Calculated properties

[DLPNO-CCSD(T)/CBS//B3LYP-D4 plus ωB97M-V/SMD solvation] conversion of [SiF3(SiH2BH3)]⁻ and H2O to [SiH3(BH3)]⁻ and SiF3(OH) in water, pure water as a continuum only, non-dissociated solutes at 1 mol/L (remark: checked against only a few measurements): Gibbs free energy of reaction at 25 °C = -96.4 kJ mol⁻¹
[HSE06 hybrid DFT] HfO2 (space group Pca21), F on O's site next to Sc on Hf's site, charge -1, spin 1/2, on the O site with 3 Hf at a mean 2.10 Å, about C1 symmetry, nucleus: Hf with 7 O at 2.04 to 2.26 Å, 3.25 Å from the atom with the most spin (remark: this charge is never the stable one; the electron may be partly the host's own): net spin within the atom's Voronoi cell = 0.230 electrons, s-projected spin magnetization within the atom's PAW sphere = 0.002 electrons, p-orbital spin population in the atom's PAW sphere = 0.004 electrons, d-orbital spin population in the atom's PAW sphere = 0.180 electrons
[harmonic transition-state theory on r2SCAN+rVV10//rev-vdW-DF2] reaction Co(tmeda)Cl2* → Co(CH3N(CH3)CH2CHN(CH3)CH3)Cl2* + H* on Si-terminated CoSi2(111) precovered with 6.1 I per nm², 1.49 nm² cell, tmeda: tetramethylethylenediamine (remark: the same calculation in rev-vdW-DF2 missed its lab check on clean surfaces' barriers; an adsorbed state may be short-lived; the barrier may be too high, as the path starts above the reactants' lowest state; the layer rearranges into a higher form than its reference, and a lower one may exist; the search may have missed a lower arrangement of the layer; may be too fast, as any rise to the separated fragments isn't counted): log10 of the rate constant of the forward reaction in s⁻¹ at 200 °C = -8.9, log10 of the rate constant of the forward reaction in s⁻¹ at 300 °C = -5.0, log10 of the rate constant of the forward reaction in s⁻¹ at 400 °C = -2.3
[HISS] H_i near the SiO2/Si(001) interface, biaxially stretched by 1.5%, 1.2 Å into the amorphous SiO2 from interface 1, bonded to 1 Si at charge +1, bonded to 1 H at charge -1, Fermi level at the VBM of Si, against H2 molecules (remark: one site in one model; its rebonding leaves an atom further out short of a bond; the defect moves or rebonds away from this site; not converged with the cell's size; its depth differs with its charge; not checked against measurements): formation energy (q = -1) = 2.29 eV